Simulation summary

the reaction SiICH3* → CH3* + SiI* on Si-terminated C54-TiSi2(111)
functional: rev-vdW-DF2
carbon-silicon distance in the activated complex (bond being broken): 2.40 angstrom
TS imaginary mode frequency with a frozen slab (absolute value): 251 cm⁻¹
net Bader charge of the adsorbate at the transition state: -0.56 e
ΔZPE‡ (forward): -0.05 eV